First-principles data

Ag-for-Pt substitution in a freestanding 1T-phase PtS2 monolayer | HSE06 (remark: a hybrid suits the metal reservoir poorly; not checked against measurements) | formation energy when neutral (from fcc Ag and fcc Pt): 3.52 eV
α-cristobalite SiO2(101) with a single-silanol density of 4.9 nm⁻², band of the O-H stretch of weakly hydrogen-bonded OH bonded to Si (the higher in wavenumber of 2 such; one mode per cell) at the reacting site after the step Hf-O-H* + HfCl4 → Hf-O-HfCl3* + HCl (earlier: HfCl4 binds at O-H and loses Cl as HCl, then H2O replaces the grafted group's Cl with OH, releasing HCl (three times)), A_cell = 1.6 nm² | rev-vdW-DF2 (remark: such values missed their lab check in r2SCAN+rVV10; the product may have lower forms) | ω_harm: 3555 cm⁻¹
P substituting for one Si atom at a depth of 0.6 Å in Si-terminated C54 TiSi2(111), shortest axis a, longest axis c | rev-vdW-DF2 (remark: this method missed its lab check on pure metals; the clean surface is partly reconstructed) | formation energy of substitutional P at the Si site relative to PH3(g) − 3/2 H2(g) and Si(s): -1.07 eV | segregation energy relative to the equivalent site 4.4 Å below the surface (negative if this site is favored): -0.41 eV
tetragonal titanium trialuminide (211) (I4/mmm), outer planes as cut: Al/Al/Al/Ti at depths of 0.0/0.4/0.8/1.3 Å, axes: 3.8 × 3.8 × 8.6 Å | RPBE//rev-vdW-DF2 (remark: not checked against measurements) | surface energy (at mid-range chemical potentials): 1.48 J/m²
α-PbO2-type TiO2 with 2 N for O and 1 O vacancy in 8 formula units, most stable of the configurations tested, unstressed | HSE06 on r2SCAN+rVV10 geometries (remark: the same calculation in r2SCAN+rVV10 missed its lab check; the α-PbO2-type cell is partly reconstructed; these methods wrongly put other TiO2 phases below rutile; the α-PbO2-type cell's phonons weren't tested) | total energy referenced to the rutile polymorph: 20.3 meV per formula unit
the reaction AlClI* → AlCl* + I* on Al/Sc-terminated Al3Sc(111) | rev-vdW-DF2 (remark: this method puts whole depositions too far uphill) | ΔE_rxn (species adsorbed separately): -0.23 eV
amorphous mixed oxide of indium, gallium and zinc in the atomic proportions 2:1:1, H atom (neighbours Ga at 1.71 Å (which has 3 O), In at 1.95 Å (5 O); nearest O at 2.60 and 2.72 Å) at an O vacancy holding one H (charge -1; as H on metal; the missing O was bonded to 1 In and 2 Ga; nearest metals Ga at 1.9 Å, In at 2.0 Å, Ga at 2.7 Å, Zn at 3.1 Å and Zn at 3.3 Å) | HSE06 on r2SCAN geometries (remark: such values missed their lab check, which had only other elements; a learned potential made the glass; it may ionize in a larger cell; metals trap two of the electrons, and in HSE06 such forms are almost never as stable as charge +1) | ²H quadrupolar coupling constant (C_Q): 0.072 MHz | quadrupolar asymmetry parameter ηQ: 0.16
reaction Rh(C2H4)2(Cp)* + H* → Rh(C2H4)2* + CpH* on Rh(211) | harmonic transition-state theory on r2SCAN+rVV10//rev-vdW-DF2 (remark: the same calculation in rev-vdW-DF2 missed its lab check on barriers; only an estimate, as no saddle converged; the slab's lower magnetic state isn't used) | log₁₀(k1/s⁻¹), forward step, per site with θ = 1 for each adsorbed reactant, T = 200 °C: 4.7 | log₁₀(k1/s⁻¹), forward step, per site with θ = 1 for each adsorbed reactant, T = 300 °C: 6.2 | log₁₀(k1/s⁻¹), forward step, per site with θ = 1 for each adsorbed reactant, T = 400 °C: 7.4